Computed values

At the ωB97M-V//ωB97X-D3(BJ) level, gaseous NiH⁺ (cation of: nickel monohydride) shows a spin multiplicity of the lowest electronic state of 3.